* Fe9Sn7 (R-3m, #166), H_{i}: DFT (r2SCAN) change in total cell magnetisation on addition of one hydrogen atom -0.36 μB, decrease in total magnetic moment on adding one H atom 0.36 μB
* Ni7Ge3 (C2/m, #12): DFT (r2SCAN) G 81 GPa, E 212 GPa
* Ca6Au5Sb (Immm, #71): DFT (r2SCAN) mean energy for a set of vacant lattice sites 0.79 eV
* alpha-molybdenum disilicide (I4/mmm, #139): DFT (r2SCAN) G 196 GPa, E 454 GPa; vs experimental value: shear modulus 164.8 GPa (tetragonal, sample density 5.991 g/cm3, about 96% dense), Young's modulus 405 GPa (ceramic, approximately 5% porosity)
* La6Mg19Al4 (F-43m, #216): DFT (r2SCAN) volume per atom 25.2 Å³/atom
* W7Re2 (I4/mmm, #139): DFT (r2SCAN) heat of formation 0.04 eV atom⁻¹
* ordered In0.5Al0.5Te (P6_3mc, #186): r²SCAN+rVV10 bulk modulus 24 GPa
* Sn3V4O16 (C2/m), gap: HSE06, wavelength: 589, thickness: 500: DFT (r2SCAN) theoretical Kane parameter Ep for the transition across the lowest direct bandgap 0.00 eV
* CuCd16Ge8Si8P31 (P1, #1): r²SCANh volume per atom 21.8 Å³/atom
* CsTaTeO6 (P4_122, #91), element: Cs: r²SCAN, harmonic softest optical mode frequency at the Γ point (r2SCAN, negative for an unstable mode) 43 1/cm, max. phonon frequency at q = 0 (r2SCAN, without NAC) 941 1/cm, softest cell-doubling zone-boundary phonon in r2SCAN (imaginary frequencies given as negative) 42 1/cm, softest unstable phonon frequency calculated with the r2SCAN functional (negative, or 0 if there is none) 0 1/cm, max. phonon freq. (r2SCAN) 945 1/cm, ⟨ωph⟩ (r2SCAN) 358 1/cm
* CuAsTe (Pnma, #62), (100) surface, slab: large: DFT (r2SCAN) meta-GGA (r2SCAN) adsorption energy for *H 0.76 eV
* NbPd3Te (Pmmn, #59): DFT (r2SCAN) net magnetic moment μ 0.00 μB per atom